First-principles data

1. α-quartz SiO$_2$(10$\bar{1}$0) at 7.6 vicinal silanol groups/nm², etch step (*O)2SiF2 + HF(g) + HF(g) → (*O)SiF3 + *OH + HF(g) (HF breaking the Si-O back bond, with a second HF as the proton's relay; once the site has reacted with 1 HF), 1.31 nm² slab model: r²SCAN+rVV10 (remark: not checked against measurements) total adsorption energy of the two co-adsorbed reactants (negative for exothermic adsorption) -1.30 eV, E(separated products) − E(separated reactants) -0.03 eV, energy of reaction for the most favourable site examined, with reactants and products at infinite separation -0.63 eV, E(adsorbed products) − E(separated reactants) -0.39 eV